r2SCAN+rVV10 run on single Au adatom at an A step (with a square microfacet) of Rh(111) (remark: the slab's magnetism may be an artefact) finished: energy at the step's foot relative to the terrace = -0.798 eV
harmonic transition-state theory on rev-vdW-DF2 run on step Mo((CH3)3CN)2(N(CH3)2)2* ⟶ Mo(CH3C(CH2)(CH3)N)((CH3)3CN)(N(CH3)2)2* + H* over Mo(321) bearing 9.0 × 10¹⁴ NH cm⁻², A = 1.67 nm² (remark: this method missed its lab check on clean surfaces' barriers; the barrier may be far too high, as the path may not begin at the reactant's lowest pose; the search may have missed a lower arrangement of the layer; any barrier to entering the layer is left out; may be too fast, as any rise to the separated fragments isn't counted) finished: log10 of the reaction probability per collision from the gas (300 °C, if the layer doesn't block it) = -7.8
r2SCAN+rVV10 run on low-cristobalite SiO2(101) (single-silanol coverage: 4.9 nm⁻²), band of the O-H stretch of weakly hydrogen-bonded OH bonded to Si (the higher in wavenumber of 2 such; 3 modes per cell) at the reacting site before the step O-H* + HfCp2Cl2 → O-Hf(C5H5)2Cl* + HCl, simulation cell of 1.6 nm² (remark: such values missed their lab check in r2SCAN+rVV10; rough for a hydrogen-bonded group) finished: anharmonic wavenumber (Morse estimate) = 3582 cm-1
r2SCAN+rVV10 run on wurtzite AlN with Sr on 12.5% of the cation sites and Si on 12.5% of the cation sites, stress-free, one quasi-random Al36Sr6Si6N48 cell, uniform polarization reversal through the layered hexagonal structure finished: mean travel of the anions relative to the cations = 1.206 Å, effective charge of an anion over its travel = -2.99 e
HSE06 run on alpha-Al2O3, (F_{O} + La_{Al}) complex, ground-state configuration in each charge state (remark: it may have changed its form; not checked against measurements) finished: change in formation energy at -2% biaxial strain in the (001) plane (charge -1, Fermi level at the valence band top) = 1328 meV
TASK run on Al on the Si site near the interface of Si4O5N2 on Si(001), mixed N/O coordination (1 N, 3 O), 1.5 Å inside a-Si4O5N2 from interface 2 (remark: one site in one model; shallow levels aren't counted) finished: stable charge across the gap of Si = -1 e
HSE06-D3(BJ)//r2SCAN+rVV10 run on amorphous Si3N4 with F and NH surface densities of 4.3 and 4.3 nm⁻², respectively, etch step (*N)3SiF + FNO(g) → (*N)2SiF2 + *N(NO) (FNO breaking the Si-N back bond), site: Si, initial bonds: F 1.58 Å, N 1.73 Å, N 1.77 Å, N 1.80 Å, bond broken: 1.77 Å, cell area: 1.16 nm² (remark: not checked against measurements; its edge-sharing tetrahedra may be unusually reactive; one patch of a glass that a learned potential made; one site of one small amorphous model; the surface is metastable, as it has a lower form) finished: reaction energy (from the separated reactants to the product) = -1.25 eV
PBEsol on HSE06 geometries run on zinc-blende SiC, vanadium on the Si site, 3C polytype, charge 0, spin 1/2, about D2d symmetry, nucleus: V with 4 C at 1.96 Å, part of the defect and with the most spin (remark: not a gapped ground state in this method) finished: net spin on the atom (in its Voronoi cell) = 0.674 electrons
DD-r2SCAN run on wurtzite GaN (space group P63mc), Fe on Ga's site next to a vacancy of Ga, in its lowest form at each charge (remark: the spin is unsure; not checked against measurements) finished: relaxation volume (charge -1, Fermi level at the valence band top) = 3.6 Å³, relaxation volume (charge -1, Fermi level at the conduction band bottom) = -2.4 Å³, slope of the formation energy with tensile biaxial strain in the (001) plane (charge -1, Fermi level at the valence band top) = -37 meV/%, slope of the formation energy with tensile strain under uniaxial stress along [100] (charge -1, Fermi level at the valence band top, minimum over orientations) = -17 meV/%, slope of the formation energy with tensile strain under uniaxial stress along [100] (charge -1, Fermi level at the valence band top, maximum over orientations) = -9 meV/%
r2SCAN+rVV10//rev-vdW-DF2 run on the reaction SiH2I2* → SiH2I* + I* on Si-terminated Mo3Si(110) precovered with 3.0 CO per nm², 1.35 nm² cell (remark: the same calculation in rev-vdW-DF2 missed its lab check on clean surfaces' barriers; it may split as it lands) finished: activation barrier from the adsorbed reactant = 0.14 eV
r2SCAN+rVV10 on r2SCAN geometries run on Co atom dissolved interstitially in amorphous As2Se3, defect charge 0, ensemble average over cells (remark: not checked against measurements; a learned potential made the glass; the guest binds to a flaw of the glass in some cells; a lower path may be missing) finished: barrier to migrate 10 Å from its lowest site = 1.40 eV
r2SCAN run on In atom dissolved interstitially in amorphous Ru80P20, initially placed in the largest voids and relaxed, averaged over sites (remark: not checked against measurements; a learned potential made the glass; other atoms move most in some hops) finished: solution energy at the easiest hop's saddle (against bulk In) = 2.79 eV
rev-vdW-DF2 run on reaction Ir(EtCp)(cod)(g) + AlH3(N(CH3)3)(g) → IrAl(s) + cyclo[C(CHCH3)CHCHCHCH](g) + N(CH3)3(g) + 4 C2H4(g), cod: 1,5-cyclooctadiene (remark: this method missed its lab check, putting depositions too far uphill) finished: electronic reaction energy = 0.47 eV, reaction free energy with each gas at 1 bar (200 °C) = -3.05 eV, reaction free energy with each gas at 1 bar (300 °C) = -3.76 eV, reaction free energy with each gas at 1 bar (400 °C) = -4.46 eV
TASK run on Ga_Al point defect close to the interface of amorphous Al2O3 on amorphous InGaZnO4, within a-Al2O3, 0.4 Å beyond interface 2, first shell of 4 O (remark: one site in one model; shallow levels aren't counted) finished: stable charge across the gap of amorphous InGaZnO4 = 0.00 e
B3LYP-D4/C-PCM run on 2nd intermediate in Ta-O cleavage with HF2⁻(aq) as the etching species and the TaO(OH)2-OTaO(OH)2 cluster standing in for Ta2O5, 3 further explicit waters, etchant at 1 mol/L, a path on which the metal first binds the new group; at this point: with the bond whole and a new group other than water on the metal finished: Ta-F distance (new bond) = 1.993 Å, angle between the new bond and the bond to the leaving group = 162 degrees
r2SCAN molecular dynamics run on clean amorphous InGaZnO4 after addition of HCl at 12.0 nm⁻², recoil ejection of Ga(OH2) from the surface, 20.41 eV recoil of Ga(OH2) as a whole along the outward surface normal, 4 Ga-O bonds to the surface, Ga 6.90 Å below the highest atom, 1.16 nm² cell, 0 K, single trajectory, departing fragment = kicked atoms plus any ligands still attached, minus any atoms that broke away (remark: may be off, as the trajectory didn't conserve energy well; a learned potential made the glass) finished: rise of the departing fragment (at 194.66 fs) = 6.50 Å, rise of the departing fragment (at 209.63 fs) = 7.00 Å, rise of the departing fragment (at 227.03 fs) = 7.52 Å, rise of the departing fragment (at 244.05 fs) = 8.01 Å, rise of the departing fragment (at 261.06 fs) = 8.56 Å